{"compound": "(101)-oriented α-cristobalite SiO2 with 4.9 single surface silanol groups per square nanometer", "system": "etch step (*O)3SiF + HF(g) → (*O)2SiF2 + *OH (HF breaking the Si-O back bond; biaxially strained by -4%), in-plane cell area of 1.50 nm²", "method": "RPBE//r²SCAN+rVV10", "remark": "r2SCAN+rVV10 missed its lab check on barriers", "activation barrier (from the adsorbed state) [eV]": 1.73, "transition-state energy (relative to the separated reactants) [eV]": 1.36, "reverse barrier [eV]": 0.74}